DFT results

At the r2SCAN+rVV10 level, monoclinic BPdPt (space group Cm, no. 8) shows a density of states N(E) averaged over approximately E_F ± 0.4 eV of 0.253 states/eV per atom.

At the PBEsol level, orthorhombic Al5Lu6Zn (space group Cmmm, no. 65) shows a density of states N(E) averaged over approximately E_F ± 0.4 eV of 0.465 states/eV per atom.

At the PBEsol level, hexagonal AlAs3B2 (space group P63mc, no. 186) (lattice parameters set to AlB2P3 values) shows a density of states N(E) averaged over approximately E_F ± 0.4 eV of 0.184 states/eV per atom.

At the N12 level, Ru2PdNiSiGe3 (space group Pm) shows a density of states N(E) averaged over approximately E_F ± 0.4 eV of 0.394 states/eV per atom.

According to r2SCAN, ZrPt2In (space group Fm-3m) has a density of states N(E) averaged over approximately E_F ± 0.4 eV of 0.534 states/eV per atom.

At the vdW-DF-cx level, tetragonal Fe2InSi (space group P4/mmm, no. 123) (ferromagnetic (110) sheets with alternating magnetization) shows a density of states N(E) averaged over approximately E_F ± 0.4 eV of 1.177 states/eV per atom and a largest single-site spin moment (m_max) of 0.001 μB.

According to SOGGA11, monoclinic Ir8Ni3 (space group C2/m, no. 12) (7.5 GPa) has a density of states N(E) averaged over approximately E_F ± 0.4 eV of 1.220 states/eV per atom.

According to HISS, tetragonal Al3CoCu8Ti4 (space group P4/mmm, no. 123) ((001) biaxial strain, ε = -1.6%) (remark: doubtful: the cells may be in different spin or electronic states, so their differences needn't come from the stated change) has a density of states N(E) averaged over approximately E_F ± 0.4 eV of 0.358 states/eV per atom, a spin polarization near E_F of 5.22 % and a largest single-site spin moment (m_max) of 2.331 μB.

At the r2SCAN+D3(BJ)-ATM+SOC level, tetragonal AlK2O6Ta (space group P4/mmm, no. 123) (P4/mmm site ordering, fraction of unlike pairs = 67%) shows a density of states N(E) averaged over approximately E_F ± 0.4 eV of 0.633 states/eV per atom and an energy relative to the ordered Fm-3m structure of 18.41 meV/atom.

According to r2SCAN, LuMn6Se8 (space group Fm-3m) (-1% uniaxial strain along [111]) (remark: not the ground state) has a density of states N(E) averaged over approximately E_F ± 0.4 eV of 0.236 states/eV per atom, a spin polarization near E_F of 35.10 %, a largest single-site spin moment (m_max) of 4.469 μB, a strain energy E_s of 0.188 meV/atom and a uniaxial stress (tension positive) of -0.207 GPa.

At the r2SCAN+D3(BJ) level, trigonal NbSe8Sn2Ti (space group P3m1, no. 156) (lattice parameters set to TiSn2NbS8 values) shows a density of states N(E) averaged over approximately E_F ± 0.4 eV of 0.258 states/eV per atom, a Hill-averaged shear modulus G_H of 38.29 GPa, a VRH Young's modulus of 98.34 GPa, a c11 of 174.6 GPa, a c12 of 54.80 GPa and a c13 of 38.04 GPa.

According to mTASK, Cu3IrIn8 (space group Pm-3m) (at 1.5 GPa) (remark: doubtful) has a density of states N(E) averaged over approximately E_F ± 0.4 eV of 0.359 states/eV per atom.

According to LAK, HfZrTi2Si8 (space group Pm) (+1.6% biaxial strain in the (100) plane) has a density of states N(E) averaged over approximately E_F ± 0.4 eV of 0.259 states/eV per atom.

At the mBEEF level, Fe2Pt5Zn (space group I4/mmm) (no spin) shows a density of states N(E) averaged over approximately E_F ± 0.4 eV of 1.032 states/eV per atom and an energy relative to the ferromagnetically initialized state of 1201 meV per Fe atom.

According to HSE06, orthorhombic Hf2N6Nb3W (space group Amm2, no. 38) has a density of states N(E) averaged over approximately E_F ± 0.4 eV of 0.237 states/eV per atom.

According to LAK, monoclinic N5RuZr5 (space group C2/m, no. 12) has a density of states N(E) averaged over approximately E_F ± 0.4 eV of 0.510 states/eV per atom.

According to r2SCAN+D3(BJ)-ATM+SOC, tetragonal CdMgRh8Si2Zn4 (space group I4/mmm, no. 139) has a density of states N(E) averaged over approximately E_F ± 0.4 eV of 0.312 states/eV per atom.

According to PBEsol, orthorhombic HfN4TiZr2 (space group Fmmm, no. 69) has a density of states N(E) averaged over approximately E_F ± 0.4 eV of 0.353 states/eV per atom and an energy relative to the ordered Pmmm structure of -9.535 meV/atom.

At the vdW-DF-cx+U level, tetragonal Cu2LaO4 (space group I41/a, no. 88) shows a density of states N(E) averaged over approximately E_F ± 0.4 eV of 0.407 states/eV per atom, a spin polarization near E_F of 9.22 % and a largest single-site spin moment (m_max) of 0.191 μB.

According to r2SCAN, tetragonal AlFe2Ge (space group P4/mmm, no. 123) (P4/mmm site ordering, fraction of unlike pairs = 67%) has a density of states N(E) averaged over approximately E_F ± 0.4 eV of 0.782 states/eV per atom, a spin polarization near E_F of -25.87 % and a largest single-site spin moment (m_max) of 0.152 μB.

At the PBEsol+SOC level, Ti2PtAl3 (space group P63/mmc) (+3% biaxial strain in the (0001) plane, other dimensions held) shows a density of states N(E) averaged over approximately E_F ± 0.4 eV of 0.922 states/eV per atom, a largest single-site spin moment (m_max) of 0.426 μB and a maximum on-site orbital magnetic moment (absolute value) of 0.006 μB.

At the HSE06 level, Ba3Au2Zn2P4 (space group P-3m1) (-2% biaxial strain in the (0001) plane) shows a density of states N(E) averaged over approximately E_F ± 0.4 eV of 0.121 states/eV per atom.

According to SCAN, orthorhombic AsGaNSb (space group Pmm2, no. 25) (remark: doubtful) has a density of states N(E) averaged over approximately E_F ± 0.4 eV of 0.288 states/eV per atom.

At the r2SCAN level, orthorhombic HfO8VW2 (space group C222, no. 21) (remark: doubtful: a missing or small moment may come from starting with too little spin, or none) shows a density of states N(E) averaged over approximately E_F ± 0.4 eV of 0.258 states/eV per atom.